AlAu$_{3}$Nb$_{12}$ (Pmmm, no. 47) was studied in r²SCAN, where its cell volume per atom equals 18 Å³/atom.